CuAu-I ordered In0.5Ga0.5As, tin-tellurium pair (Sn_In–Te_As), ordered alloy
functional: HSE06 hybrid DFT
total magnetic moment in charge state +2: 0 μB

ZB GaAs, magnesium-tellurium pair (Mg_Ga–Te_As)
functional: HSE06 hybrid DFT
total magnetic moment in charge state 0: 0 μB